{"compound": "CaK₂O₄Si", "space_group": "I4̄2m", "method": "r2SCAN meta-GGA", "formation energy per atom [eV per atom]": -2.55}
{"compound": "HfO₆Pb₂Ti", "space_group": "R3m", "method": "DFT (PBE)", "remark": "doubtful: it includes the strain energy of another functional's geometry", "formation energy per atom [eV per atom]": -2.41}